Calculated properties

Crystal; Space group; Method; Remark; Result
IrAsTe; Pca21; LAK; -; computed bandgap 1.12 eV
Sc6GeS5; C2/m, monoclinic; TM; doubtful: it includes the strain energy of another functional's geometry; formation energy from the elements -1.84 eV/atom